Calculated properties

According to PET-OMAD-S (machine-learned potential), AgAl3 (space group Cmcm) has a bulk modulus of 89 GPa. According to GGA-PBEsol, Si3Ge2Sn (space group P3m1) has a bulk modulus of 72 GPa. At the r²SCAN level, BeCdSn2P4 (space group I-4) shows a bulk modulus of 72 GPa. According to HSE, Sn3CGe2 (space group I-4m2) has a bulk modulus of 72 GPa. At the PET-OMat-S (machine-learned potential) level, HfCo2Ag (space group P4/mmm) shows a bulk modulus of 159 GPa. At the PET-OMat-S (machine-learned potential) level, TaVPd10 (space group C2/m) shows a bulk modulus of 170 GPa. According to HISS, Ti2Nb2Ru (space group R-3m) has a bulk modulus of 176 GPa. According to MACE-MPA-0 (machine-learned potential), TiWZn4 (space group P4/mmm) (remark: doubtful: it relaxed to a cell whose proportions differ from the given one's by over 8%) has a bulk modulus of 137 GPa.